Computed values

* baddeleyite (zirconia), Nb_Zr–C_O, charge 0, spin 1/2, on the O site with 4 Zr at a mean 2.21 Å, about C1 symmetry, nucleus: Nb with 6 O at 1.94 to 2.33 Å and 1 C at 2.01 Å, part of the defect, 2.01 Å from the atom with the most spin: PBEsol on HSE06 geometries (remark: not checked against measurements; this charge is never the stable one) nuclear quadrupole coupling constant for niobium-93 96.6 MHz